crystal	symmetry	case	theory	result
Lu₃SbO₇	Cmcm	-	HSE06	HSE06 minimum same-k energy spacing from the lowest conduction band to the next near the conduction band minimum (up to 5 eV) 1.79 eV
W₁₁Al₄	P1̄	(1̄13) face	r²SCAN	surface energy per unit area 2.79 J m⁻²
Bi₄GeS₇	P3̄m1	-	vdW-DF-cx	computed energy band gap 0.59 eV
In₃PSe₂S	Cm	-	r2SCAN+rVV10	total magnetic moment per atom 0.00 μ_B/atom